Calculated properties

formula & system & theory & remark & result \\
\hline
amorphous In-Ga-Zn-O (In:Ga:Zn = 2:1:2) & Ga atom (neighbours O at 1.86, 1.89 and 1.90 Å; H at 1.60 Å; nearest metal Ga at 2.99 Å; 1.6 Å from the defect) at interstitial H (charge -1; as H on metal; nearest metals Ga at 1.6 Å, Ga at 2.1 Å, Zn at 2.9 Å, Ga at 3.2 Å and Ga at 3.2 Å) & r2SCAN meta-GGA & not checked against measurements; a learned potential made the glass; usually not the lowest form at this charge; without the cell's charged background, about 0.2 eV higher per unit of positive charge; with the core hole its sign may differ & initial-state Ga 1s binding-energy shift (relative to its element's mean in the defect-free film) 0.20 eV; initial-state Ga 1s binding-energy shift (relative to the same atom without the defect) -0.14 eV \\
a-InGaZnO$_{4}$ (cooling rate 270 K/ps) & Ga atom (bonded to 4 O; 3.12 Å from the defect) at an O vacancy holding two H (charge 0; as two H on metals; the missing O was bonded to 2 In and 2 Zn; nearest metals Zn at 1.8 Å, Zn at 2.0 Å, In at 2.2 Å, Ga at 3.4 Å and Ga at 3.5 Å) & r2SCAN meta-GGA & not checked against measurements; a learned potential made the glass; includes a lasting rearrangement of the glass; with the core hole its sign may differ & initial-state Ga 1s binding-energy shift (relative to its element's mean in the defect-free film) 0.32 eV; initial-state Ga 1s binding-energy shift (relative to the same atom without the defect) 0.05 eV \\
amorphous Ga-Zn-O with Ga:Zn = 2:1 & Ga atom (bonded to 4 O; 3.32 Å from the defect) at an O vacancy holding one H (charge +1; as H on metal; the missing O was bonded to 2 Ga and 2 Zn; nearest metals Ga at 1.8 Å, Zn at 2.1 Å, Ga at 2.4 Å, Zn at 2.6 Å and Ga at 3.4 Å) & r2SCAN meta-GGA & not checked against measurements; a learned potential made the glass; without the cell's charged background, about 0.2 eV higher per unit of positive charge; with the core hole its sign may differ & initial-state Ga 1s binding-energy shift (relative to its element's mean in the defect-free film) 0.33 eV; initial-state Ga 1s binding-energy shift (relative to the same atom without the defect) 0.08 eV \\
amorphous Ga-Zn-O with Ga:Zn = 1:1 & Ga atom (bonded to 4 O and 1 H; to 4 O without the defect; 1.82 Å from the defect) at an O vacancy holding two H (charge 0; as two H on metals; the missing O was bonded to 2 Ga and 1 Zn; nearest metals Ga at 1.8 Å, Zn at 1.9 Å, Ga at 2.2 Å, Zn at 3.2 Å and Ga at 3.2 Å) & r2SCAN meta-GGA & not checked against measurements; a learned potential made the glass; with the core hole its sign may differ & initial-state Ga 1s binding-energy shift (relative to its element's mean in the defect-free film) 0.23 eV; initial-state Ga 1s binding-energy shift (relative to the same atom without the defect) 0.30 eV \\
amorphous In-Ga-Zn-O (In:Ga:Zn = 3:1:2) & Ga atom (bonded to 4 O; to 5 O without the defect; 2.21 Å from the defect) at an O vacancy (charge 0; the missing O was bonded to 1 In, 2 Ga and 1 Zn; nearest metals In at 1.7 Å, Ga at 2.0 Å, Zn at 2.1 Å, Ga at 2.2 Å and In at 3.7 Å) & r2SCAN meta-GGA & not checked against measurements; a learned potential made the glass; it may ionize in a larger cell; with the core hole its sign may differ & initial-state Ga 1s binding-energy shift (relative to its element's mean in the defect-free film) -0.16 eV; initial-state Ga 1s binding-energy shift (relative to the same atom without the defect) 0.03 eV \\
amorphous In-Ga-Zn-O (In:Ga:Zn = 1:4:1) & Ga atom (bonded to 5 O; 3.69 Å from the defect) at interstitial H (charge +1; as a hydroxyl; nearest metals Ga at 2.4 Å, Ga at 2.6 Å, In at 2.6 Å, Ga at 2.8 Å and Ga at 2.9 Å) & r2SCAN meta-GGA & not checked against measurements; a learned potential made the glass; includes a lasting rearrangement of the glass; without the cell's charged background, about 0.2 eV higher per unit of positive charge; with the core hole its sign may differ & initial-state Ga 1s binding-energy shift (relative to its element's mean in the defect-free film) 0.01 eV; initial-state Ga 1s binding-energy shift (relative to the same atom without the defect) 0.06 eV \\
amorphous In-Ga-Zn oxide (In:Ga:Zn = 3:2:1) & Ga atom (bonded to 5 O; to 6 O without the defect; 2.37 Å from the defect) at an O vacancy holding one H (charge +1; as H on metal; the missing O was bonded to 2 In and 2 Ga; nearest metals In at 2.0 Å, Ga at 2.3 Å, In at 2.3 Å, Ga at 2.4 Å and In at 2.9 Å) & r2SCAN meta-GGA & not checked against measurements; a learned potential made the glass; without the cell's charged background, about 0.2 eV higher per unit of positive charge; with the core hole its sign may differ & initial-state Ga 1s binding-energy shift (relative to its element's mean in the defect-free film) -0.17 eV; initial-state Ga 1s binding-energy shift (relative to the same atom without the defect) 0.31 eV \\
Ga$_{2}$O$_{3}$ in the amorphous phase & Ga atom (bonded to 4 O; to 5 O without the defect; 3.68 Å from the defect) at interstitial H (charge -1; as a hydroxyl; nearest metals Ga at 2.0 Å, Ga at 2.5 Å, Ga at 2.5 Å, Ga at 3.1 Å and Ga at 3.7 Å) & r2SCAN meta-GGA & not checked against measurements; a learned potential made the glass; metals trap two of the electrons, and in HSE06 such forms are almost never as stable as charge +1; without the cell's charged background, about 0.2 eV higher per unit of positive charge; with the core hole its sign may differ & initial-state Ga 1s binding-energy shift (relative to its element's mean in the defect-free film) -0.53 eV; initial-state Ga 1s binding-energy shift (relative to the same atom without the defect) -0.07 eV \\
amorphous In-Ga-Zn oxide (In:Ga:Zn = 1:2:1) & Ga atom (with a share of the trapped electrons; neighbours O at 1.89, 1.91 and 2.00 Å; nearest metal In at 2.76 Å; 1.65 Å from the defect) at an O vacancy (charge 0; the missing O was bonded to 1 In, 2 Ga and 1 Zn; nearest metals Ga at 1.6 Å, In at 1.7 Å, Ga at 2.5 Å, Zn at 2.6 Å and In at 3.8 Å) & r2SCAN meta-GGA & not checked against measurements; a learned potential made the glass; with the core hole its sign may differ & initial-state Ga 1s binding-energy shift (relative to its element's mean in the defect-free film) -0.20 eV; initial-state Ga 1s binding-energy shift (relative to the same atom without the defect) 0.07 eV \\
amorphous In-Ga-Zn-O (In:Ga:Zn = 3:1:1) & Ga atom (neighbours O at 1.86, 1.87, 1.93, 1.98 and 2.05 Å; nearest metal In at 3.00 Å), defect-free, melt-quenched sample 2 & r2SCAN meta-GGA & not checked against measurements; a learned potential made the glass & initial-state Ga 1s binding-energy shift (relative to its element's mean in the defect-free film) -0.26 eV \\
amorphous In-Ga-Zn-O (In:Ga:Zn = 1:1:2) & Ga atom (bonded to 5 O; 3.00 Å from the defect) at interstitial H (charge +1; as a hydroxyl; nearest metals Zn at 2.6 Å, In at 2.6 Å, In at 2.8 Å, Zn at 2.8 Å and Ga at 3.0 Å) & r2SCAN meta-GGA & not checked against measurements; a learned potential made the glass; without the cell's charged background, about 0.2 eV higher per unit of positive charge; with the core hole its sign may differ & initial-state Ga 1s binding-energy shift (relative to its element's mean in the defect-free film) -0.04 eV; initial-state Ga 1s binding-energy shift (relative to the same atom without the defect) 0.17 eV \\
amorphous In-Ga-Zn oxide (In:Ga:Zn = 2:1:1) & Ga atom (bonded to 4 O; 3.32 Å from the defect) at an O vacancy holding one H (charge -1; as H on metal; the missing O was bonded to 1 In, 1 Ga and 1 Zn; nearest metals In at 2.2 Å, In at 2.6 Å, Ga at 3.3 Å, Zn at 3.6 Å and Ga at 3.8 Å) & r2SCAN meta-GGA & not checked against measurements; a learned potential made the glass; it may ionize in a larger cell; metals trap two of the electrons, and in HSE06 such forms are almost never as stable as charge +1; includes a lasting rearrangement of the glass; without the cell's charged background, about 0.2 eV higher per unit of positive charge; with the core hole its sign may differ & initial-state Ga 1s binding-energy shift (relative to its element's mean in the defect-free film) -0.16 eV; initial-state Ga 1s binding-energy shift (relative to the same atom without the defect) -0.35 eV \\
amorphous In-Ga-O with In:Ga = 1:5 & Ga atom (bonded to 5 O; to 6 O without the defect; 2.48 Å from the defect) at an O vacancy (charge 0; the missing O was bonded to 1 In and 2 Ga; nearest metals In at 1.5 Å, Ga at 1.8 Å, Ga at 2.5 Å, Ga at 3.4 Å and Ga at 3.7 Å) & r2SCAN meta-GGA & not checked against measurements; a learned potential made the glass; with the core hole its sign may differ & initial-state Ga 1s binding-energy shift (relative to its element's mean in the defect-free film) -0.14 eV; initial-state Ga 1s binding-energy shift (relative to the same atom without the defect) 0.00 eV \\
amorphous Ga-Zn-O with Ga:Zn = 5:1 & Ga atom (bonded to 4 O; 3.34 Å from the defect) at an O vacancy (charge 0; the missing O was bonded to 2 Ga and 1 Zn; nearest metals Ga at 1.6 Å, Ga at 1.8 Å, Zn at 2.5 Å, Ga at 3.0 Å and Ga at 3.3 Å) & r2SCAN meta-GGA & not checked against measurements; a learned potential made the glass; with the core hole its sign may differ & initial-state Ga 1s binding-energy shift (relative to its element's mean in the defect-free film) -0.03 eV; initial-state Ga 1s binding-energy shift (relative to the same atom without the defect) -0.23 eV \\
amorphous In-Ga-Zn-O (In:Ga:Zn = 2:2:1) & Ga atom (bonded to 4 O; 2.77 Å from the defect) at interstitial H (charge -1; as a hydroxyl; nearest metals In at 2.5 Å, In at 2.7 Å, Ga at 2.8 Å, In at 2.8 Å and In at 2.9 Å) & r2SCAN meta-GGA & not checked against measurements; a learned potential made the glass; metals trap two of the electrons, and in HSE06 such forms are almost never as stable as charge +1; without the cell's charged background, about 0.2 eV higher per unit of positive charge; with the core hole its sign may differ & initial-state Ga 1s binding-energy shift (relative to its element's mean in the defect-free film) 0.10 eV; initial-state Ga 1s binding-energy shift (relative to the same atom without the defect) 0.28 eV \\
amorphous In-Ga oxide (In:Ga = 1:2) & Ga atom (bonded to 5 O; to 6 O without the defect; 3.96 Å from the defect) at an O vacancy holding one H (charge -1; as H on metal; the missing O was bonded to 2 In and 1 Ga; nearest metals Ga at 1.5 Å, In at 2.0 Å, In at 2.4 Å, Ga at 3.0 Å and Ga at 3.4 Å) & r2SCAN meta-GGA & not checked against measurements; a learned potential made the glass; metals trap two of the electrons, and in HSE06 such forms are almost never as stable as charge +1; without the cell's charged background, about 0.2 eV higher per unit of positive charge; with the core hole its sign may differ & initial-state Ga 1s binding-energy shift (relative to its element's mean in the defect-free film) 0.39 eV; initial-state Ga 1s binding-energy shift (relative to the same atom without the defect) -0.17 eV \\